First-principles data

Si(110), with one H on each top Si atom, reaction Si-H* + Hf(MeCp)2Me(OMe) → Si-Hf(MeCp)2(OMe)* + CH4 (Hf(MeCp)2Me(OMe) = methoxo(methyl)bis(methylcyclopentadienyl)hafnium), 1.25 nm² cell, gas at 10 Pa
functional: transition-state theory on rev-vdW-DF2//r2SCAN+rVV10
remark: this method missed its lab check on sticking probabilities
log10 of the net rate per site in s⁻¹, ignoring competing reactions (150 °C): -13.4
log10 of the net rate per site in s⁻¹, ignoring competing reactions (250 °C): -11.3
log10 of the net rate per site in s⁻¹, ignoring competing reactions (350 °C): -9.9
log10 of the net rate per site in s⁻¹, ignoring competing reactions (450 °C): -8.8

native Mo oxide modelled as amorphous MoO3 at an OH density of 4.1 nm⁻², after the reaction O-H* + MoO2Br2 → O-MoO2Br* + HBr, reaction MoO2Br* + H2 → MoHO2* + HBr, 10 Pa gas pressure, 1.46 nm² cell
functional: transition-state theory on optB88-vdW//r2SCAN+rVV10
remark: not checked against measurements; one patch of a glass that a learned potential made; the precursor's own reaction is doubtful
log10 of the net rate per site in s⁻¹, ignoring competing reactions (150 °C): -12.8
log10 of the net rate per site in s⁻¹, ignoring competing reactions (250 °C): -9.9
log10 of the net rate per site in s⁻¹, ignoring competing reactions (350 °C): -7.9
log10 of the net rate per site in s⁻¹, ignoring competing reactions (450 °C): -6.5

bare W(110), reaction MoO2(acac)2 → MoO(acac)2* + O* (MoO2(acac)2 = bis(acetylacetonato)dioxomolybdenum) at a full inhibitor layer of (dimethylamino)trimethylsilane (bound by SiMe3(NMe2) → SiC5H14N* + ½ H2; 2.0 per nm²), 1.48 nm² cell, gas at 10 Pa
functional: transition-state theory on r2SCAN+rVV10
remark: not checked against measurements; the inhibitors move aside, over an unknown barrier; with estimated vibrations
log10 of the net rate per site in s⁻¹, ignoring competing reactions (150 °C): 4.1
log10 of the net rate per site in s⁻¹, ignoring competing reactions (250 °C): 4.1
log10 of the net rate per site in s⁻¹, ignoring competing reactions (350 °C): 3.9

hydroxylated w-ZnO(0001) with 5.6 bridging OH nm⁻², reaction O-H* + Hf(NMe2)4 → O-Hf(NMe2)3* + HNMe2 (Hf(NMe2)4 = tetrakis(dimethylamido)hafnium) at a full inhibitor layer of aniline (bound by aniline + OH* → C6H6N* + H2O; 4.9 per nm²), 10 Pa gas pressure, 1.44 nm² cell
functional: transition-state theory on optB88-vdW//r2SCAN+rVV10
remark: not checked against measurements; from a constrained structure, not a true saddle; the final products' energy is unknown; the polar slab has an unscreened field; with estimated vibrations
log10 of the net rate per site in s⁻¹, ignoring competing reactions (150 °C): -80.3
log10 of the net rate per site in s⁻¹, ignoring competing reactions (250 °C): -66.4
log10 of the net rate per site in s⁻¹, ignoring competing reactions (350 °C): -57.0

Mo(110), with half a layer of O in threefold hollows (2×1), reaction Ru(tmm)(CO)3 → Ru(tmm)(CO)2* + CO* (Ru(tmm)(CO)3 = tricarbonyl(trimethylenemethane)ruthenium) at a full inhibitor layer of (dimethylamino)trimethylsilane (bound by SiMe3(NMe2) → SiC3H9* + C2H6N*; 1.1 per nm²), less one molecule per cell,, 1.82 nm² cell, gas at 10 Pa
functional: transition-state theory on optB88-vdW//r2SCAN+rVV10
remark: not checked against measurements; the product can fall back, so it assumes a further step that takes 1 s; with estimated vibrations
log10 of the net rate per site in s⁻¹, ignoring competing reactions (150 °C): -4.8
log10 of the net rate per site in s⁻¹, ignoring competing reactions (250 °C): -6.8
log10 of the net rate per site in s⁻¹, ignoring competing reactions (350 °C): -8.1

non-crystalline HfO2 with 6.7 surface OH groups per square nanometer, reaction MoCp2H2 → MoH(C5H5)2* + H* (MoCp2H2 = bis(cyclopentadienyl)dihydridomolybdenum), 10 Pa gas pressure, 1.19 nm² cell
functional: transition-state theory on rev-vdW-DF2//r2SCAN+rVV10
remark: this method missed its lab check on sticking probabilities; from a constrained structure, not a true saddle; one patch of a glass that a learned potential made; the product can fall back, so it assumes a further step that takes 1 s; with estimated vibrations
log10 of the net rate per site in s⁻¹, ignoring competing reactions (150 °C): -19.8
log10 of the net rate per site in s⁻¹, ignoring competing reactions (250 °C): -18.7
log10 of the net rate per site in s⁻¹, ignoring competing reactions (350 °C): -18.0
log10 of the net rate per site in s⁻¹, ignoring competing reactions (450 °C): -17.5

TiN(111), with a full layer of O in the places of the next N, and H on one O in three, reaction O-H* + Hf(OiPr)4 → O-Hf(OiPr)3* + iPrOH (Hf(OiPr)4 = tetraisopropoxohafnium), 1.62 nm² cell, gas at 10 Pa
functional: transition-state theory on r2SCAN+rVV10
remark: this method missed its lab check on sticking probabilities; a lower path may exist
log10 of the net rate per site in s⁻¹, ignoring competing reactions (150 °C): 1.4
log10 of the net rate per site in s⁻¹, ignoring competing reactions (250 °C): 4.0
log10 of the net rate per site in s⁻¹, ignoring competing reactions (350 °C): 4.0
log10 of the net rate per site in s⁻¹, ignoring competing reactions (450 °C): 4.0

bare Ru(0001), reaction C3H4F3S* → C3H4F3* + S* at a full inhibitor layer of CF3C2H4SH (bound by CF3C2H4SH → C3H4SF3* + ½ H2; 5.7 per nm²), 1.57 nm² cell
functional: transition-state theory on rev-vdW-DF2//r2SCAN+rVV10
remark: r2SCAN+rVV10 missed its lab check on layers' densities and losses; the loss may only thin the layer; the product can fall back, so it assumes a further step that takes 1 s; the products may lie far above their lowest places; with estimated vibrations
log10 of the net rate per site in s⁻¹, ignoring competing reactions (150 °C): -3.6
log10 of the net rate per site in s⁻¹, ignoring competing reactions (250 °C): -3.0
log10 of the net rate per site in s⁻¹, ignoring competing reactions (350 °C): -2.5
log10 of the net rate per site in s⁻¹, ignoring competing reactions (450 °C): -2.2